When a trigonal SrSb2O6 (10-12)/orthorhombic SrBi2Ta2O9 (100) heterostructure is calculated with r2SCAN+rVV10 with HSE06 band edges, the valence band lineup (SrSb2O6 measured from SrBi2Ta2O9) is -0.73 eV and the conduction band lineup (SrSb2O6 measured from SrBi2Ta2O9) is 0.39 eV.

We ran r2SCAN+rVV10 on hexagonal Co (0001) grown on orthorhombic RuP2 (010) (remark: this method failed a lab check: work of separation) and found that its work of separation (WoS) is 3.12 J/m^2.

We ran r2SCAN with HSE06 band edges on largely disordered Zr3Rh on top of a-HfSiO4 (remark: a learned potential made the glass; doubtful) and found that its EF − Ev at the interface is 4.783 eV.

When cubic La (110) grown on orthorhombic PtSi (101) is calculated with r2SCAN+rVV10, the work of separation (WoS) is 3.22 J/m^2, the shortest nearest-neighbour distance across the interface is 2.96 Å and the V_CPD is -2.21 eV.